Co$_2$PtSi$_4$W$_2$ [No. 156]
functional: HSE06
calculated bandgap energy: 0.00 eV